First-principles data

When orthorhombic copper antimony ditelluride (CuSbTe2) (space group Pnma) is calculated with r2SCAN+rVV10, the in-plane electron effective mass is 0.31 m_e, the m_e* (DOS) is 0.93 m_e, the effective DOS N_c (T = 300 K) is 2.2e+19 cm⁻³, the ΔE to next CB is 0.00 eV, the effective mass (holes) is 0.96 m_e and the effective mass of holes within the layers is 0.93 m_e. We ran r2SCAN+rVV10 on monoclinic SnGeCl4 (space group C2/m) and found that its in-plane electron effective mass is 0.43 m_e, its m_e* (DOS) is 1.6 m_e, its effective DOS N_c (T = 300 K) is 5e+19 cm⁻³, its ΔE to next CB is 0.70 eV, its effective mass (holes) is 2.0 m_e and its effective mass of holes within the layers is 1.7 m_e. We ran r2SCAN+rVV10 on triclinic C26H32Cd2N6O12 (space group P-1) and found that its in-plane electron effective mass is 11 m_e, its m_e* (DOS) is 8.1 m_e, its effective DOS N_c (T = 300 K) is 5.8e+20 cm⁻³, its ΔE to next CB is 0.01 eV, its effective mass (holes) is 26 m_e and its effective mass of holes within the layers is 25 m_e. When orthorhombic neptunium(III) iodide (NpI3) (space group Cmcm) is calculated with r2SCAN+rVV10, the in-plane electron effective mass is 19 m_e, the m_e* (DOS) is 6.5 m_e, the effective DOS N_c (T = 300 K) is 4.2e+20 cm⁻³, the ΔE to next CB (same spin) is 0.00 eV, the effective mass (holes) is 2.3 m_e and the effective mass of holes within the layers is 1.8 m_e. We ran r2SCAN+U+rVV10 on orthorhombic CoMoTeO6 (space group P2_12_12) and found that its in-plane electron effective mass is 1.2 m_e, its m_e* (DOS) is 3.0 m_e, its effective DOS N_c (T = 300 K) is 1.3e+20 cm⁻³, its ΔE to next CB (same spin) is 0.00 eV, its effective mass (holes) is 4.2 m_e and its effective mass of holes within the layers is 3.0 m_e. When orthorhombic CsN2H5S2O6 (space group P2_12_12_1) is calculated with r2SCAN+rVV10, the in-plane electron effective mass is 0.52 m_e, the m_e* (DOS) is 0.55 m_e, the effective DOS N_c (T = 300 K) is 1e+19 cm⁻³, the ΔE to next CB is 0.01 eV, the effective mass (holes) is 9.2 m_e and the effective mass of holes within the layers is 6.2 m_e. We ran r2SCAN+rVV10 on triclinic PbZnSn2Cl8 (space group P-1) and found that its in-plane electron effective mass is 2.1 m_e, its m_e* (DOS) is 3.1 m_e, its effective DOS N_c (T = 300 K) is 1.4e+20 cm⁻³, its ΔE to next CB is 0.21 eV, its effective mass (holes) is 1.8 m_e and its effective mass of holes within the layers is 1.9 m_e. When PtInF6 (space group C2/m) is calculated with r2SCAN+rVV10, the in-plane electron effective mass is 2.0 m_e, the m_e* (DOS) is 4.9 m_e, the effective DOS N_c (T = 300 K) is 2.8e+20 cm⁻³, the ΔE to next CB (same spin) is 0.45 eV, the exchange splitting between the conduction band minima of the two spin channels is 0.10 eV and the effective mass (holes) is 8.0 m_e. When CeSe2S (space group P21/m) is calculated with r2SCAN+rVV10, the in-plane electron effective mass is 11 m_e, the m_e* (DOS) is 20 m_e, the effective DOS N_c (T = 300 K) is 2.3e+21 cm⁻³, the ΔE to next CB is 0.00 eV, the effective mass (holes) is 3.2 m_e and the effective mass of holes within the layers is 2.4 m_e. We ran r2SCAN on triclinic PdAuF6 (space group P-1) and found that its in-plane electron effective mass is 2.5 m_e, its m_e* (DOS) is 6.3 m_e, its effective DOS N_c (T = 300 K) is 4e+20 cm⁻³, its ΔE to next CB (same spin) is 0.85 eV, its effective mass (holes) is 1.8 m_e and its effective mass of holes within the layers is 1.2 m_e. We ran r2SCAN+rVV10 on monoclinic HgTcO4F (space group C2/m) and found that its in-plane electron effective mass is 1.5 m_e, its m_e* (DOS) is 2.3 m_e, its effective DOS N_c (T = 300 K) is 8.6e+19 cm⁻³, its ΔE to next CB is 0.15 eV, its effective mass (holes) is 2.7 m_e and its effective mass of holes within the layers is 2.8 m_e. When PdTeO3 (space group P21/m) is calculated with r2SCAN+rVV10, the in-plane electron effective mass is 0.99 m_e, the m_e* (DOS) is 0.84 m_e, the effective DOS N_c (T = 300 K) is 1.9e+19 cm⁻³, the ΔE to next CB is 0.46 eV, the effective mass (holes) is 1.6 m_e and the effective mass of holes within the layers is 1.3 m_e. When triclinic YPSe2S2 (space group P-1) is calculated with r2SCAN+rVV10, the in-plane electron effective mass is 0.72 m_e, the m_e* (DOS) is 1.6 m_e, the effective DOS N_c (T = 300 K) is 5.3e+19 cm⁻³, the ΔE to next CB is 0.48 eV, the effective mass (holes) is 2.1 m_e and the effective mass of holes within the layers is 1.7 m_e. When PbSiSe3 (space group C2/m) is calculated with r2SCAN+rVV10, the in-plane electron effective mass is 0.35 m_e, the m_e* (DOS) is 0.41 m_e, the effective DOS N_c (T = 300 K) is 6.6e+18 cm⁻³, the ΔE to next CB is 0.81 eV, the effective mass (holes) is 1.1 m_e and the effective mass of holes within the layers is 0.81 m_e. We ran r2SCAN+rVV10 on monoclinic CrSbS4 (space group C2/m) and found that its in-plane electron effective mass is 1.3 m_e, its m_e* (DOS) is 3.2 m_e, its effective DOS N_c (T = 300 K) is 1.4e+20 cm⁻³, its ΔE to next CB (same spin) is 0.72 eV, its effective mass (holes) is 1.1 m_e and its effective mass of holes within the layers is 3.3 m_e. When orthorhombic C7H6AgNO2 (space group Pna2_1) is calculated with r2SCAN+rVV10, the in-plane electron effective mass is 12 m_e, the m_e* (DOS) is 11 m_e, the effective DOS N_c (T = 300 K) is 9.6e+20 cm⁻³, the ΔE to next CB is 0.00 eV, the effective mass (holes) is 2.2 m_e and the effective mass of holes within the layers is 1.5 m_e. We ran r2SCAN+rVV10 on monoclinic NpCCl (space group C2/m) and found that its in-plane electron effective mass is 1.0 m_e, its m_e* (DOS) is 2.9 m_e, its effective DOS N_c (T = 300 K) is 1.2e+20 cm⁻³, its ΔE to next CB (same spin) is 0.38 eV, its effective mass (holes) is 3.1 m_e and its effective mass of holes within the layers is 2.2 m_e. We ran r2SCAN+rVV10 on monoclinic Ga2AlTe3 (space group C2/m) and found that its in-plane electron effective mass is 0.38 m_e, its m_e* (DOS) is 1.1 m_e, its effective DOS N_c (T = 300 K) is 2.9e+19 cm⁻³, its ΔE to next CB is 0.16 eV, its effective mass (holes) is 0.67 m_e and its effective mass of holes within the layers is 0.94 m_e. We ran r2SCAN+rVV10 on triclinic Ge8Se7S (space group P-1) and found that its in-plane electron effective mass is 1.0 m_e, its m_e* (DOS) is 0.70 m_e, its effective DOS N_c (T = 300 K) is 1.5e+19 cm⁻³, its ΔE to next CB is 0.27 eV, its effective mass (holes) is 1.1 m_e and its effective mass of holes within the layers is 1.5 m_e. We ran r2SCAN+U+rVV10 on monoclinic In2V3Cl8 (space group C2/m) and found that its in-plane electron effective mass is 2.2 m_e, its m_e* (DOS) is 3.0 m_e, its effective DOS N_c (T = 300 K) is 1.3e+20 cm⁻³, its ΔE to next CB (same spin) is 0.02 eV, its effective mass (holes) is 11 m_e and its effective mass of holes within the layers is 15 m_e. We ran r2SCAN+rVV10 on monoclinic Mn2NbTe3 (space group P2_1/m) and found that its in-plane electron effective mass is 0.98 m_e, its m_e* (DOS) is 3.7 m_e, its effective DOS N_c (T = 300 K) is 1.8e+20 cm⁻³, its ΔE to next CB (same spin) is 0.15 eV, its effective mass (holes) is 0.35 m_e and its effective mass of holes within the layers is 0.24 m_e. We ran r2SCAN+rVV10 on CdSn2O2Br2 (space group C2/m) and found that its in-plane electron effective mass is 0.36 m_e, its m_e* (DOS) is 0.78 m_e, its effective DOS N_c (T = 300 K) is 1.7e+19 cm⁻³, its ΔE to next CB is 0.42 eV, its effective mass (holes) is 1.3 m_e and its effective mass of holes within the layers is 1.2 m_e. When monoclinic CoZrBr6 (space group C2/c) is calculated with r2SCAN+U+rVV10, the in-plane electron effective mass is 5.6 m_e, the m_e* (DOS) is 7.7 m_e, the effective DOS N_c (T = 300 K) is 5.3e+20 cm⁻³, the ΔE to next CB (same spin) is 0.15 eV, the effective mass (holes) is 3.9 m_e and the effective mass of holes within the layers is 2.8 m_e. We ran r2SCAN+rVV10 on PtTiF6 (space group C2/m) and found that its in-plane electron effective mass is 1.6 m_e, its m_e* (DOS) is 6.2 m_e, its effective DOS N_c (T = 300 K) is 3.8e+20 cm⁻³, its ΔE to next CB is 0.35 eV, its effective mass (holes) is 8.7 m_e and its effective mass of holes within the layers is 17 m_e. We ran r2SCAN+rVV10 on GeAsTe (space group Pnna) and found that its in-plane electron effective mass is 0.72 m_e, its m_e* (DOS) is 0.96 m_e, its effective DOS N_c (T = 300 K) is 2.4e+19 cm⁻³, its ΔE to next CB is 0.05 eV, its effective mass (holes) is 1.6 m_e and its effective mass of holes within the layers is 1.8 m_e. We ran r2SCAN+rVV10 on Hg2Sn3S8 (space group C2/m) and found that its in-plane electron effective mass is 0.14 m_e, its m_e* (DOS) is 0.14 m_e, its effective DOS N_c (T = 300 K) is 1.3e+18 cm⁻³, its ΔE to next CB is 0.55 eV, its effective mass (holes) is 0.78 m_e and its effective mass of holes within the layers is 0.58 m_e. When monoclinic BiNF3 (space group C2/c) is calculated with r2SCAN, the in-plane electron effective mass is 3.5 m_e, the m_e* (DOS) is 8.5 m_e, the effective DOS N_c (T = 300 K) is 6.2e+20 cm⁻³, the ΔE to next CB is 0.00 eV, the effective mass (holes) is 3.7 m_e and the effective mass of holes within the layers is 4.6 m_e. When monoclinic NaTlBeF4 (space group P2_1/m) is calculated with r2SCAN+rVV10, the in-plane electron effective mass is 0.72 m_e, the m_e* (DOS) is 3.1 m_e, the effective DOS N_c (T = 300 K) is 1.3e+20 cm⁻³, the ΔE to next CB is 0.11 eV, the effective mass (holes) is 2.1 m_e and the effective mass of holes within the layers is 1.6 m_e. We ran r2SCAN+U+rVV10 on Bi2MnCl8 (space group C2/m) and found that its in-plane electron effective mass is 0.63 m_e, its m_e* (DOS) is 1.5 m_e, its effective DOS N_c (T = 300 K) is 4.4e+19 cm⁻³, its ΔE to next CB (same spin) is 0.47 eV, its exchange splitting between the conduction band minima of the two spin channels is 0.03 eV and its effective mass (holes) is 8.9 m_e. When monoclinic MnICl (space group P2_1/c) is calculated with r2SCAN+U+rVV10, the in-plane electron effective mass is 1.1 m_e, the m_e* (DOS) is 4.8 m_e, the effective DOS N_c (T = 300 K) is 2.6e+20 cm⁻³, the ΔE to next CB (same spin) is 0.00 eV, the effective mass (holes) is 2.7 m_e and the effective mass of holes within the layers is 1.8 m_e. When monoclinic Tl3OF (space group P2_1/m) is calculated with r2SCAN+rVV10, the in-plane electron effective mass is 0.35 m_e, the m_e* (DOS) is 2.3 m_e, the effective DOS N_c (T = 300 K) is 9e+19 cm⁻³, the ΔE to next CB is 0.04 eV, the effective mass (holes) is 0.67 m_e and the effective mass of holes within the layers is 0.93 m_e. When triclinic C12H12Br2CdN2O2 (space group P-1) is calculated with r2SCAN+rVV10, the in-plane electron effective mass is 1.9 m_e, the m_e* (DOS) is 2.6 m_e, the effective DOS N_c (T = 300 K) is 1.1e+20 cm⁻³, the ΔE to next CB is 1.48 eV, the effective mass (holes) is 5.6 m_e and the effective mass of holes within the layers is 4.1 m_e.